* MgZnO2 [Cmmm], (100) surface, 11.6 Å film: DFT (PBEsol) surface energy 2.96 J/m2
* (1 1 0)-oriented Al3ZnNi3Fe surface [#99], film 10.3 angstroms in thickness: DFT (PBE) surface energy 1.68 J/m2
* (11-20)-oriented Zn3Hg2S4Se surface [#160], film 7.9 angstroms in thickness: PET-OMAD-S (machine-learned potential) surface energy 0.28 J/m2
* (10-10)-oriented wurtzite InN surface [#186], film 12.3 angstroms in thickness: TPSS (remark: doubtful: it includes the strain energy of another functional's geometry) surface energy 1.28 J/m2
* CaZn2Sb2 [P-3m1], (10-11) surface, 10.4 Å film: r2SCAN meta-GGA (remark: doubtful: it includes the strain energy of another functional's geometry) surface energy 0.36 J/m2
* (1 1 0)-oriented AlLiF4 surface [#215], film 8.8 angstroms in thickness: vdW-DF-cx surface energy 0.51 J/m2
* (1 1 0)-oriented rock-salt MgO surface, film 14.9 angstroms in thickness: DFT-LDA (remark: doubtful: it includes the strain energy of another functional's geometry) surface energy 2.63 J/m2; vs measured: MgO (Fm-3m): mean surface energy = 1.2 J/m² (approximate)
* (1 0 0)-oriented Ag2Pd surface [#12], film 6.9 angstroms in thickness: EAM (force field) surface energy 1.07 J/m2
* (10-10)-oriented AlInCu2O4 surface [#164], film 8.0 angstroms in thickness: DFT (PBEsol) surface energy 0.64 J/m2
* InAlPAs [R3m], (11-20) surface, 6.2 Å film: SevenNet-l3i5 (machine-learned potential) surface energy 0.57 J/m2
* TiVO4 [Pmn21], (100) surface, 7.4 Å film: MACE-MPA-0 (machine-learned potential) surface energy 0.43 J/m2
* Nb2WMo2 [C2/m], (100) surface, 13.0 Å film: revPBE (remark: doubtful: it includes the strain energy of another functional's geometry) surface energy 2.66 J/m2
* (11-20)-oriented CuLiClBr surface [#156], film 3.9 angstroms in thickness: DFT (PBEsol) surface energy 0.13 J/m2
* (1 0 0)-oriented In4CuAg surface [#97], film 10.3 angstroms in thickness: PET-OMAD-S (machine-learned potential) surface energy 0.67 J/m2
* (11-20)-oriented InZnScO4 surface [#160], film 6.9 angstroms in thickness: SevenNet-l3i5+D3(BJ) (machine-learned potential) surface energy 1.24 J/m2
* (1 1 0)-oriented thortveitite-type V2Cd2O7 surface, film 5.5 angstroms in thickness: MACE-MPA-0 (machine-learned potential) surface energy 0.31 J/m2